formula	space group	system	expt.	method	result
ZrInAl2	I-4m2	-	-	DFT-PBEsol	ρ(300 K) 11 μΩ cm
NaLiAg2Sr2S4	Cm	-	-	DFT-PBEsol	polycrystalline longitudinal elastic wave velocity vl 4.673 km s⁻¹; isotropic aggregate VS 2.624 km s⁻¹; Debye temperature from elastic constants 312.9 K
L12-ordered CoPd3	-	-	CoPd3 (phase not stated): saturation moment per atom 0.85 μB (extrapolated to 0 K and infinite field, magnetic induction)	WC	magnetic moment per atom 0.8 μB per atom
smithsonite (ZnCO3)	R-3c	at 3 GPa	ZnCO3 (R-3c) at ambient pressure: refractive index 1.7	HSE06+BSE	binding energy of the first direct exciton 1.599 eV; energy of the lowest optically active exciton 6.074 eV; 589 nm refractive index with excitonic contributions included 1.844